[r²SCAN] SrIr3Cu2 intermetallic (P6/mmm): C_abs/V of a small sphere in water (400–700 nm) = 14 μm²/μm³, C_abs/V of a small sphere in water (700–1350 nm) = 2.9 μm²/μm³
[r²SCAN] Mg3Rh2Ga9 intermetallic (Immm): C_abs/V of a small sphere in water (400–700 nm) = 11 μm²/μm³, C_abs/V of a small sphere in water (700–1350 nm) = 4.1 μm²/μm³